DFT results

Compound	System	Functional	Remark	Result
clean Si(001)-2×1, with its top layer of P	neutral Sn atom on Si's site, lateral cell size 2.36 nm²	r2SCAN+rVV10	includes a rearrangement of the surface	mean length of the Sn atom's bonds to the host (in the third atomic layer (under a dimer row)) 2.50 Å
hydrogen-covered Si(001) with a (2×1) reconstruction	neutral Sn atom on Si's site, lateral cell size 2.36 nm²	r2SCAN+rVV10	-	mean length of the Sn atom's bonds to the host (in the sixth atomic layer) 2.53 Å; mean length of the Sn atom's bonds to the host (in the ninth atomic layer) 2.53 Å
clean Si(001)-2×1, with its top layer of As	reaction Sn (adatom) + As (top layer) → Sn (top layer) + As (adatom) (incorporation of an adatom), 2.36 nm² cell	r2SCAN+rVV10	-	average bond length between the Sn adatom and the host atoms 2.69 Å; ⟨r⟩ of the Sn–host bonds with Sn embedded in the topmost layer 2.65 Å
clean Si(001)-2×1 covered by a two-atomic-layer Ge overlayer	neutral Sn atom on Si's site, lateral cell area of 2.36 nm²	r2SCAN+rVV10	-	mean length of the Sn atom's bonds to the host (in the third atomic layer (between the dimer rows)) 2.57 Å; mean length of the Sn atom's bonds to the host (in the fourth atomic layer (between the dimer rows)) 2.55 Å; mean length of the Sn atom's bonds to the host (in the fourth atomic layer (under a dimer row)) 2.54 Å; d_avg of the Sn–host bonds with Sn in atomic layer 6 2.53 Å; mean length of the Sn atom's bonds to the host (in the ninth atomic layer) 2.53 Å